Osmium on the aluminum site (Os_{Al}) in alpha-alumina (charge +2, spin 3/2, about C3 symmetry, nucleus: Al with 6 O at 1.80 to 2.07 Å, 2.9 Å from the atom with the most spin, mean of 3 alike) was studied in HSE06 (remark: the isotropic part lacks core polarization), where its isotropic hyperfine parameter a for ²⁷Al equals 5.80 MHz and its axial part b of the aluminum-27 hyperfine interaction (A∥ = A_iso + 2b) equals 0.94 MHz.
Magnesium on the aluminum site complexed with boron on the aluminum site (Mg_{Al}–B_{Al}) in wurtzite aluminum nitride (charge 0, spin 1/2, about Cs symmetry, nucleus: Al with 4 N at 1.84 to 1.89 Å, 1.89 Å from the atom with the most spin, mean of 2 alike) was studied in r²SCAN on HSE06 geometries (remark: the isotropic part lacks core polarization), where its isotropic hyperfine parameter a for ²⁷Al equals -28.0 MHz and its axial part b of the aluminum-27 hyperfine interaction (A∥ = A_iso + 2b) equals 0.88 MHz.